{"formula": "TaRhCu4", "sg": "F-43m", "xc": "DFT-r2SCAN", "B0 [GPa]": 216}
{"formula": "SrIrSi", "sg": "P213", "xc": "DFT-r2SCAN", "B0 [GPa]": 92}